Simulation summary

Al2NiPtIr2 [P4mm, tetragonal] by BEEF-vdW → E_f -0.57 eV/atom
lithium peroxide [C2/m, monoclinic], at 3 GPa by PBEsol → softest optical mode frequency at q = 0 (negative if unstable) 200.1 cm^-1, orientation-averaged phonon thermal conductivity at 300 K 13.80 W/mK, average κ_L at 300 K (isotopically pure) 13.93 W/mK
Fe4Y4BC3 [I4mm, tetragonal] by PBEsol → polycrystalline longitudinal elastic wave velocity v_l 5.603 km s⁻¹, polycrystalline shear wave velocity 3.337 km s⁻¹, Debye temperature from elastic constants 449.6 K
Cu2Ni [I4/mmm, tetragonal] by PET-OMat-S (machine-learned potential) → E_f 0.01 eV/atom
MoWSiGe3 [Cm, monoclinic], +1% uniaxial strain along [100], other dimensions held by MACE-MPA-0 (machine-learned potential) → strain energy 1.634 meV atom⁻¹, uniaxial stress σ (positive in tension) 3.428 GPa
AuCo3Ca2 [R-3m, rhombohedral], +1% biaxial strain in the (10-10) plane by CHGNet 0.3.0 (machine-learned potential) (remark: without LO-TO splitting) → ω_max(Γ) 211 cm^-1
La2PBr2 [C2/m, monoclinic] by r²SCAN+D3(BJ) → a-axis length 7.357 Å, lattice parameter b 4.254 Å, c-axis lattice parameter 10.06 Å, mass density 4.941 g/cm^3, avg. NN distance r_NN 3.002 Å, mean P–neighbor distance (6 nearest neighbors) 2.950 Å
SnPbBa2Se3S [Pm, monoclinic] by PBEsol → mass density 5.886 g/cm^3, avg. NN distance r_NN 2.999 Å, a-axis length 7.647 Å, lattice parameter b 4.409 Å, c-axis lattice parameter 7.725 Å, conventional unit cell angle β 109.6 degrees
Co3FeS4 [I-42m, tetragonal] by PBEsol+DMFT → maximum dynamically screened moment of a d shell in the paramagnetic state 0.561 Bohr magnetons, largest instantaneous d-electron local moment 2.007 Bohr magnetons, quasiparticle mass enhancement 1.522
Sn4GePb3 [Pmm2] by r2SCAN → cell volume per atom 36.0 Å³ per atom
GaInAg2SeTe3 [P1, triclinic] by LAK → theoretical band gap 0.89 eV
NbSnSSe3 [P3m1] by PBEsol+DMFT → maximum dynamically screened moment of a d shell in the paramagnetic state 0.266 Bohr magnetons, largest instantaneous d-electron local moment 1.706 Bohr magnetons, quasiparticle mass enhancement 1.196
Ba2AlAsO6 [Fm-3m] by MACE-MPA-0 (machine-learned potential) → polycrystalline longitudinal elastic wave velocity v_l 6.364 km s⁻¹, polycrystalline shear wave velocity 3.459 km s⁻¹, Debye temperature from elastic constants 497.6 K
SnTa5 [Cmmm, orthorhombic] by PBEsol → cell volume per atom 18.1 Å³ per atom
CaF2 [P42/mnm] by r2SCAN → E_f -4.17 eV/atom [lab value: CaF2 (fluorite, Fm-3m): formation enthalpy = -1228 kJ/mol (298.15 K)]
ZnYSi [I41md, tetragonal] by LDA → E_f -0.70 eV/atom